DFT results

Fe4ZnGa(110) surface (space group C2/m), 10.5 Å thick layer
functional: BEEF-vdW
calculated band gap: 0.00 eV